Computed values

At the MACE-MPA-0 (machine-learned potential) level, HfTa7 in #123 shows a volume per atom of 18.7 A^3/atom.